First-principles data

RPBE ΔSCF on r2SCAN+rVV10 geometries run on uncovered (111) face of palladium, surface Pd atom (bonded to 9 Pd, and to Cl and Mo of the adsorbate; 0.1 Å above the adsorbate-free surface's top heavy atom) beside the adsorbed product of the step MoO2Cl2 → MoO2Cl* + Cl*, at a coverage of 0.95/nm² (remark: its lab check passed, but had no case like this; the product may have lower forms) finished: BE(Pd 3d5/2) relative to the Fermi edge with single-line experimental calibration = 335.22 eV, binding energy offset of the palladium 3d5/2 photoemission peak from the substrate's own peak = 0.13 eV